Computed values

Compound  Symmetry  System  Theory  Remark  Density of electronic states g(E) within roughly 0.4 eV on either side of the Fermi level [states/eV per atom]
Ta2C3  Pnma  on the lattice of Ta2N3  LAK  -  0.360
Ti3Mo3C4Si2  P-3m1, no. 164  -  AM05  -  0.525
Ni2GeSi  Cm, no. 8  -  PBEsol  -  0.280
NbMo3S8  Imm2, no. 44  +1% biaxial strain parallel to (001)  PBE  doubtful  0.238
Ru2Ni5Ge2Si2  P3m1, no. 156  -  LDA  -  0.618
RuTa3O8  R-3  -  r2SCAN  doubtful: the average over energy may be far from the value at the Fermi level itself, and can even change the other way  0.319
Ti2IrNiSi2  P21/m, no. 11  ε_[001] = -1.5%, uniaxial  r2SCAN  doubtful: the average over energy may be far from the value at the Fermi level itself, and can even change the other way  0.620
B4Ge  R-3m, no. 166  -  rVV10  -  0.047